Si<sub>2</sub>GeO<sub>6</sub> (space group C222, no. 21) by SevenNet-l3i5 (machine-learned potential) (remark: doubtful: the cell and its end members may not have kept one structure) → mixing enthalpy with respect to P6422 SiO<sub>2</sub> and P6422 GeO<sub>2</sub> 4.505 meV/atom